Computed values

zinc blende BN, +2% biaxial (111) strain at constant perpendicular cell length; GLLB-SC; harmonic mean of the directional hole effective masses 0.550 m_e